1. clean amorphous InGaZnO4 surface, surface Zn atom (bonded to 3 O, and to C of the adsorbate; 1.6 Å below the adsorbate-free surface's top heavy atom) beside intact adsorbed InEt3, adsorption density 0.86 nm⁻²: HSE06 ΔSCF on r²SCAN+rVV10 geometries (remark: its lab check passed, but had no case like this; one small patch, and a learned potential made the glass; at best metastable, as a reacted form is lower) ΔEB(Zn 2p3/2) relative to the substrate line 0.15 eV
2. thermal ALD of CuAl2 on Al-terminated θ-CuAl2(001) from Cu(dmap)2, then Al(CH3)3, doses: 10 Pa for 2 s then 100 Pa for 10 s, with 5 s purges, dmap: 1-dimethylamino-2-propoxide: a mean-field microkinetic model on RPBE//rev-vdW-DF2 (worse than guessing on published processes) (remark: this model missed its lab check; the precursor already loosens a ligand as it lands; the model has no sink for the precursor's carbon, so any that stays limits growth; saturation is unsure, as dense layers rebuild the surface; no growth of CuAl2, with solid Al2O3 favoured; that may be false, as this functional puts deposition too far uphill) net number of Al atoms deposited per unit area per cycle at 100 °C 0.00 atoms/nm², net number of Cu atoms deposited per unit area per cycle at 100 °C 0.00 atoms/nm², net number of Al atoms deposited per unit area per cycle at 200 °C 0.00 atoms/nm², net number of Cu atoms deposited per unit area per cycle at 200 °C 0.00 atoms/nm²
3. trimolybdenum silicide (Mo3Si) (Pm-3n, No. 223), (1 1 0) surface, outer planes as cut: Mo2/Mo2/Mo2/Si2 at depths of 0.0/0.9/1.7/2.6 Å: RPBE//rev-vdW-DF2 (remark: not checked against measurements) surface formation energy (at mid-range chemical potentials) 3.10 J/m^2
4. gas-phase dissociative ionization e⁻ + MeCH=NH → CH3CHN⁺ (rearranged) + H + 2 e⁻, parent molecule: ethanimine: CCSD(T)//ωB97X-D3(BJ) thermochemical reaction threshold ΔE(0 K) 10.27 eV
5. hydrogen interstitial close to the amorphous HfO2/amorphous InGaZnO4 interface, depth of 0.5 Å in amorphous HfO2 from interface 1, 1 O neighbor(s) in charge state +1, 1 In and 1 Zn neighbor(s) in charge state -1: HISS (remark: one site in one model; shallow levels aren't counted) thermodynamically stable charge state for all Fermi levels in the gap of amorphous InGaZnO4 1 e
6. bare Co(0001), reaction C4H9S* → C4H8 + SH* at a full inhibitor layer of butanethiol (bound by BuSH → C4H9S* + ½ H2; 6.1 per nm²), 1.47 nm² cell: transition-state theory on r²SCAN+rVV10 (remark: this method missed its lab check on layers' densities and losses; a higher saddle may lie on the way; with estimated vibrations) Arrhenius activation energy in the forward direction at 250 °C 2.11 eV, base-10 logarithm of the forward frequency factor in s⁻¹ at 250 °C 13.2, log10 of the first-order rate constant of the forward reaction in s⁻¹ at 250 °C -7.2, base-10 logarithm of the reverse rate coefficient in s⁻¹ at 250 °C 1.6
7. isolated neutral Ne–Ir atom pair, b = 0 trajectory on the lowest electronic state found, as a function of relative translational energy: scalar-relativistic MP2 (remark: not checked against measurements) distance of closest approach at 300 eV 0.731 Å, distance of closest approach at 1000 eV 0.520 Å, distance of closest approach at 3000 eV 0.3561 Å
8. β-Si3N4(0001) slab terminated by 6.0 NH2 and 6.0 NH per square nanometer of surface, surface N atom (bonded to 2 H and Si, and to Hf of the adsorbate; donating an H bond to Cl, donating an H bond to N; level with the adsorbate-free surface's top heavy atom; one of 3 alike) beside the adsorbed product of the step N-HfCl3* + NH3 → N-HfCl2(NH2)* + HCl (earlier: HfCl4 binds at N-H and loses Cl as HCl), adsorption density 0.67 nm⁻²: r²SCAN on r²SCAN+rVV10 geometries (remark: the product may have lower forms) Bader atomic charge q(N) in the electronic ground state -1.64 e, net Bader charge of the core-ionized nitrogen atom, core-hole charge included -1.45 e, range of initial-state N 1s core-level shifts among like atoms (max − min) 0.23 eV
9. reaction Ta(N(CH3)2)5(g) + 2 SiH3CH3(g) → TaSi2(s) + 5 HCN(g) + 9/2 H2(g) + 7 CH4(g): rev-vdW-DF2 (remark: this method missed its lab check, putting depositions too far uphill) reaction energy without zero-point or thermal corrections 5.26 eV, Gibbs reaction energy at 200 °C, all gases at 1 bar each -4.93 eV, Gibbs reaction energy at 300 °C, all gases at 1 bar each -6.78 eV, Gibbs reaction energy at 400 °C, all gases at 1 bar each -8.64 eV
10. freestanding Hf0.5Zr0.5O2 membrane with (011) faces and 12 cation layers, derived from the polar oIII polymorph (Pca2_1), polar direction c, Hf/Zr/Hf/Zr plane sequence, per 37 Å² cell the positive face gains 1 F⁻ and the negative face has as many O replaced with F: r²SCAN+rVV10 (remark: the same calculation in HSE06 missed its lab check; the k-mesh can miss a band edge) bulk-based ionization potential (IP) of the positive polar face 8.70 eV, ionization energy (IE) from the bulk VBM at the face with negative polarization charge 6.50 eV
11. an isolated pair of neutral Fe and Lu atoms, lowest electronic state found, spin-unrestricted: scalar-relativistic r²SCAN (remark: spin-contaminated, so the true ground state's may differ) net number of unpaired spins at a separation of 1.8 Å 1, net number of unpaired spins at a separation of 2 Å 1
12. gas-phase reaction Bi(SiH3)3 → Bi(SiH3)2 + SiH3: r²SCAN-D4//PBE0-D3(BJ) (remark: not checked against measurements) reaction enthalpy for bond cleavage at 298 K 205.9 kJ mol⁻¹
13. (0001)-oriented wurtzite-phase ZnO, surface-hydroxylated to 5.6 bridging OH groups/nm², surface Zn atom (bonded to 4 O; 1.4 Å below the surface's top heavy atom; one of 6 alike): r²SCAN ΔSCF on r²SCAN+rVV10 geometries (remark: the slab has an unscreened polarization field) Zn 2p3/2 core-level shift from the substrate line (final-state part only) 0.14 eV
14. gas-phase reaction Ti(C5Me5)Br3 → Ti(C5Me5)Br2 + Br: ωB97M-V//PBE0-D3(BJ) (remark: the functionals disagree widely) reaction enthalpy for bond cleavage at 298 K 272.5 kJ mol⁻¹, ΔrG (298 K, 1 bar) 229 kJ mol⁻¹, ΔrG (500 K, 1 bar) 200 kJ mol⁻¹, ΔrG (700 K, 1 bar) 171 kJ mol⁻¹
15. diamond cubic Si (Fd-3m), Pt on Si's site next to interstitial O, charge 0, Cs symmetry, atom: the defect's O, with 2 Si as neighbours: r2SCAN maximum eigenvalue of the atom's 3×3 on-site Hessian block (all other atoms frozen) 59.2 eV/Å², intermediate principal value of the onsite force-constant tensor Φii (all other atoms clamped) 1.69 eV/Å², self-force constant along the softest principal axis with the rest of the lattice frozen 1.12 eV/Å²
16. gas-phase reaction MoO2Br2 + SiCl(OSiH3)3 → MoO2BrCl + SiBr(OSiH3)3, second reactant: a molecular model of a chloride; surface modeled: silica: ωB97M-V//ωB97X-D3(BJ) (remark: not checked against measurements) enthalpy barrier at 298 K with respect to the free reactants on the singlet potential energy surface 105.7 kJ mol⁻¹
17. rhombohedral molybdenum disulfide, C at the Mo position: r²SCAN+rVV10 with HSE06 band edges ZPL (e⁻ capture at q = 0) 0.87 eV, relaxation energy E_rel (electron capture, initial charge 0) 0.07 eV, PL FWHM (300 K, electron capture, initial charge 0) 0.15 eV
18. PH on Si-terminated CoSi2(111): RPBE//rev-vdW-DF2 (remark: the same calculation in rev-vdW-DF2 missed its lab check) formation energy referenced to gas-phase PH3 and H2 -0.52 eV
19. ruthenium monosilicide (RuSi) (Pm-3m, No. 221), freestanding 0.76 nm thick membrane with (111) surface orientation, made, 9 atomic layers, symmetric Si termination: RPBE on rescaled r²SCAN geometries electronic density of states at the Fermi energy, N(EF) 0.523 states/(eV atom)
20. amorphous SiO2 dried to 1.4 free OH per nm², with strained Si atoms exposed, reaction Si3H8 → SiH(SiH3)2* + H* (opening one of the surface's Si-O bonds), lateral cell area: 1.45 nm²: r²SCAN+rVV10 (remark: not checked against measurements; one patch of a glass that a learned potential made; the slab has a lower form) reaction energy from the separated reactants to the adsorbed products -1.72 eV
21. missing O atom near the interface of amorphous HfO2 with amorphous InGaZn4O7, 0.6 Å into the amorphous InGaZn4O7 from interface 1, total charge +2, reaction: H in the O vacancy + H on a nearby anion → the vacancy + H2: HISS (remark: one path at one site in one model; the products have a lower arrangement; not checked against measurements) reverse energy barrier 0.09 eV, energy difference between final and initial states, E_f − Ei 0.75 eV
22. amorphous In-Ga-Zn-O (In:Ga:Zn = 2:3:1), O atom (bonded to 1 In and 2 Ga; 2.57 Å from the defect) at an O vacancy (charge +2; the missing O was bonded to 1 In and 2 Ga; nearest metals In at 2.1 Å, Ga at 2.3 Å, Ga at 2.5 Å, Ga at 2.6 Å and Ga at 3.5 Å): LAK on r²SCAN geometries (remark: such values missed their lab check; a learned potential made the glass) nuclear quadrupole coupling constant C_Q of ¹⁷O 3.98 MHz
23. the reaction SiH(CH3)3* → SiH(CH3)2* + CH3* on Mo(110): RPBE//rev-vdW-DF2 (remark: it probably has a faster way to split; the reactant is unbound in this method, so this means little) activation energy from the adsorbed reactant 1.19 eV
24. polar orthorhombic (Pca21) HfO2 with Gd on 6.25% of the cation sites, Sc on 6.25% of the cation sites and compensating vacancies on 3.12% of the O sites, stress-free, one quasi-random Hf28Gd2Sc2O62 cell: r²SCAN+rVV10 (remark: not checked against measurements) orientationally averaged ε∞ 4.65
25. adsorbed CH4 on the Si-terminated (011) facet of PtSi (axes chosen so that b < a < c): rev-vdW-DF2 ΔZPE_ads 0.02 eV, q_Bader(ads) -0.02 e, ΔΦ upon adsorption (1 adsorbate per 1.58 nm²) -0.02 eV, highest-frequency harmonic mode of the adsorbate 3053 cm-1
26. gas-phase ligand exchange GeCl4 + Al(N(CH3)2)3 → GeCl3N(CH3)2 + Al(N(CH3)2)2Cl: ωB97X-D3(BJ) distance between the newly bonded Ge and N atoms in the first product 1.80 Å, MBO(Ge–N) for the new bond in the first product 1.08, charge on Ge in the first product from Hirshfeld population analysis 0.45 e, interatomic distance R(Al-Cl) of the newly created bond in the second product 2.10 Å, Mayer bond order (MBO) of the newly formed Al–Cl bond in the second product 1.13, Hirshfeld charge at the Al center of the second product 0.57 e
27. polar orthorhombic (Pca2_1) Hf0.5Zr0.5O2, Gd on 6.25% of cation sites, Ge on 3.12% of cation sites, compensating O vacancies on 1.56% of O sites, stress-free, one Zr15Hf14Gd2GeO63 SQS, homogeneous ferroelectric reversal, oxygen shifting across the cation planes via the Pbcm phase: r2SCAN (remark: not checked against measurements) transition-state energy for polarization switching, relative to the initial polar state 150.2 meV per formula unit, ΔE(reversed − initial), same dopant site occupancy 10.8 meV per formula unit, ½ΔP on switching, c-axis component 70.4 μC cm⁻²
28. substitutional chlorine impurity on a host site 2.2 Å below the stepped (211) face of rhodium, chlorine relaxes away from the ideal site: BEEF-vdW on rescaled rev-vdW-DF2 geometries (remark: the same calculation in rev-vdW-DF2 missed its lab check on pure metals; metastable, as the impurity lies over 1 eV lower away from the site) Cl-for-Rh substitutional energy with μ(Cl) = E(HCl, gas) − ½E(H2, gas) and μ(Rh) = E(solid Rh) per atom 3.04 eV, E_seg (vs. equivalent site 4.5 Å deep, negative when this site is preferred) -0.49 eV
29. gas-phase dissociative ionization e⁻ + NHEt → NEt⁺ (rearranged) + H + 2 e⁻, parent molecule: ethylaminyl radical: r²SCAN-D4//ωB97X-D3(BJ) (remark: not checked against measurements) thermochemical reaction threshold ΔE(0 K) 10.42 eV
30. uncovered (110) face of tungsten, surface W atom (bonded to 10 W, and to O and N of the adsorbate; 0.1 Å above the adsorbate-free surface's top heavy atom) beside reacted N2O (split into N2 (on W) and O (on W)), adsorption density 0.88 nm⁻²: r²SCAN ΔSCF on r²SCAN+rVV10 geometries (remark: its lab check passed, but had no case like this; other products may be lower) tungsten 4f7/2 electron binding energy below the Fermi level after calibration against a single experimental peak 31.86 eV, ΔEB(W 4f7/2) relative to the substrate line 0.47 eV, W 4f7/2 XPS shift due to initial-state effects, measured from the substrate's own peak 0.63 eV, W 4f7/2 core-level shift from the substrate line (final-state part only) -0.16 eV
31. tin monophosphide (SnP) (I4mm, No. 107), (111) surface orientation, in-plane transport direction orthogonal to [1-10], no grain boundaries, purely diffuse surface scattering: r²SCAN + a Boltzmann size-effect model (remark: not checked against measurements; its bulk resistivity comes from a calculation that missed its lab check) resistivity of a 5 nm wide square wire at 295 K 234 uOhm cm, resistivity of a 10 nm wide square wire at 295 K 135 uOhm cm, resistivity of a 20 nm wide square wire at 295 K 86.1 uOhm cm
32. rhenium (Re) (P63/mmc, No. 194), Cu diffusing by the vacancy mechanism, occupying the Re lattice site, associated with a missing Re atom: RPBE on r²SCAN geometries (remark: not checked against measurements) Em (3D) 1.66 eV, highest saddle-point energy for solute jumps, relative to the most stable solute–vacancy pair 1.47 eV, Eb(solute–vacancy), with Eb > 0 for attraction 0.09 eV